Simulation summary

## rhombohedral Ni₂OTi₄ (space group R3m, #160)
r2SCAN results
−ΔE for reaction with Mg(s): 0.00 eV per Mg atom
mass of Mg taken up in step 1 relative to initial sample mass: 0.0 %

## rhombohedral Hf₂NTa (space group R3̄m, #166)
r2SCAN results
−ΔE for reaction with Mg(s): 0.00 eV per Mg atom
mass of Mg taken up in step 1 relative to initial sample mass: 0.0 %